DFT results

formula; space group; case; theory; remark; result; lab value
VO2F; Pbam; -; r2SCAN+U; -; bulk elastic modulus 25 GPa; -
alpha-AlF3; R-3c; -; r2SCAN, of the electrons alone, at long wavelengths; -; "refractive index 1.389; birefringence Δn 0.001"; refractive index = 1.35 (at 500 nm)
hexagonal calcium polonide (CaPo); P63/mmc; (10-10) facet; DFT-r2SCAN; -; IP 5.32 eV; -
trigonal silver titanium oxide Ag2Ti4O9; P-3c1; -; DFT-HSE06; -; net magnetization 0.00 μ_B/atom; -
monoclinic sodium orthotantalate (Na3TaO4); P2/c; -; r2SCAN+rVV10; -; formation energy per atom -2.55 eV/atom; -
tetragonal nickel platinum aluminum silicide NiPtAl2Si2; P-4m2; -; DFT-r2SCAN; -; atomic volume 15.0 Å3/atom; -
Mo7Si; Pm-3; -; DFT-r2SCAN; -; formation energy per atom -0.05 eV/atom; -
V2NH; R-3m; -; DFT-r2SCAN; -; formation energy per atom -0.86 eV/atom; -
LiInSb4; F222; -; r2SCAN+rVV10; -; net magnetization 0.00 μ_B/atom; -
orthorhombic intermetallic Lu3PtAu2Sn3; Imm2; -; DFT-PBEsol; -; "rigidity modulus 44 GPa; elastic modulus 114 GPa"; -
cubic nitrosonium hexafluoroarsenate ((NO)(AsF6)); Pa-3; -; r2SCAN+rVV10; -; atomic volume 12.4 Å3/atom; -
orthorhombic distrontium cerate (Sr2CeO4); Pbam; -; DFT-r2SCAN; -; bulk elastic modulus 104 GPa; -
triclinic indium titanium sulfide In2TiS5; P-1; -; r2SCAN+rVV10; -; formation energy per atom -0.98 eV/atom; -
cubic ordered Ga0.25Al0.75N; P-43m; (331) facet; DFT-r2SCAN; may be polar; surface energy γ 3.02 J/m²; -
Y7ZrW4N16; R-3m; (10-11) surface; DFT-r2SCAN; -; surface energy γ 1.21 J/m²; -
tetragonal potassium zinc tin selenide K2ZnSnSe4; I-42m; -; DFT-r2SCAN; -; net magnetization 0.00 μ_B/atom; -